First-principles data

intergranular diffusion of Ti along the Σ5 (001) twist grain boundary of fcc Ir / DFT (PBEsol) (remark: the same calculation in r2SCAN missed its lab check) / solute segregation energy from the preferred site in bulk iridium (negative for binding): -0.18 eV
CH3C(O)CHC(CH2)O* scission to CH3C(O)CHCCH2* + O* on Si-terminated PtSi (011) (axis convention b < a < c) precovered by 15.8 Si nm⁻², 1.58 nm² surface supercell / RPBE//rev-vdW-DF2 (remark: the surface itself rearranges; the layer rearranges into a higher form than its reference, and a lower one may exist; the search may have missed a lower arrangement of the layer; the barrier may be too low, as DFT didn't follow the whole path; the clean surface was searched harder than the layer) / change in transition-state energy from the clean surface, with both energies relative to the gas: -0.28 eV
4H-SiC (0001) bearing a single OH on each uppermost Si atom, ordered monolayer of the aminosilane C15H35NOSi (O-H* + R-SiMe2(NMe2) → O-SiMe2R* + HNMe2, R = 11-hydroxyundecyl) / rev-vdW-DF2 (remark: this kind of calculation missed its lab check; on the hexagonally stacked one of this polytype's two terraces; at one density or more, the reference surface relaxed to a lower form) / molecular areal density of lowest energy per molecule (candidates 2.04, 2.44 and 3.05): 2.04 molecules/nm²
Al,H-codoped polar orthorhombic Hf0.5Zr0.5O2 (Pca2₁) with Al on 3.12% of cation sites and H on 1.56% of anion sites, σ = 0, Zr16Hf15AlO63H SQS (one configuration), homogeneous P reversal through Pbcm, O anions traversing the metal planes / r2SCAN meta-GGA (remark: the same calculation in r2SCAN+rVV10 missed its lab check; real films switch at far lower fields) / intrinsic Ec from the steepest slope of the path (forward): 16.8 MV/cm / intrinsic coercive field from the maximum slope of the switching path, backward: 14.3 MV/cm
TiSi2O6 (amorphous), one H2O molecule, at one cell's bottleneck, in a ring of 4 Ti, 5 Si and 9 O atoms, centred 1.92 Å from the nearest atom of the undisturbed glass, closest contact H to O 2.21 Å / transition-state theory on r2SCAN+rVV10 (remark: not checked against measurements; a learned potential made the glass; a lower path may be missing; uncertain by an order of magnitude or more; a real film may be far more permeable) / decimal logarithm of the permeability P (mol m⁻¹ s⁻¹ Pa⁻¹) of that simulation cell in the dilute-gas limit at 200 °C: -15.4 / decimal logarithm of the permeability P (mol m⁻¹ s⁻¹ Pa⁻¹) of that simulation cell in the dilute-gas limit at 400 °C: -15.4 / decimal logarithm of the permeability P (mol m⁻¹ s⁻¹ Pa⁻¹) of that simulation cell in the dilute-gas limit at 900 °C: -15.2
H interstitial in amorphous Sn-Zn-O (Sn:Zn = 1:1), 155-atom model no. 1 / r2SCAN meta-GGA (remark: a learned potential made the glass; not checked against measurements; the RPA puts such levels lower in energy) / (+1/-1) transition level below the conduction band minimum (most stable site for each charge state, hydride only for charge -1): -1.24 eV / EC − ε(+1/-1) with each charge state at its lowest-energy site: -0.61 eV
Zr–O bond cleavage in Zr(OH)3-OZr(OH)3 (a cluster model of ZrO2) by OH⁻ in aqueous solution, hydrolysis in 1 M etchant with 3 extra explicit solvent waters / ωB97M-V/SMD//B3LYP-D4 (remark: this method missed its lab check; the change with temperature is unreliable; the metal has fewer neighbors than in many solids, so may react far more easily than its film; the metal may hold too few waters; ωB97M-V's barriers on metals are below measured ones; forms with a further bridge, which can be much lower, were left out) / free energy of activation ΔG_act (80 °C, max. rise from reactants or any prior minimum): 48.5 kJ/mol / log10 of the pseudo-first-order Eyring rate constant per bond in s⁻¹ at 80 °C and 1 mol/L etchant: 5.7
Si(OH)3-NHSiH3 + H3O⁺ acid hydrolysis reaction in water (Si–N cleavage, silicon nitride cluster model), explicit solvation by 4 further H2O, 1 mol dm⁻³ etchant, by an associative mechanism / ωB97M-V/SMD//B3LYP-D4 (remark: this method missed its lab check; in ωB97M-V/SMD it lies below a neighboring minimum, so is no barrier from that side) / Gibbs energy ΔG of transition state 2 (transfer of hydrogen) relative to the infinitely separated reactants at 25 °C: 22.2 kJ/mol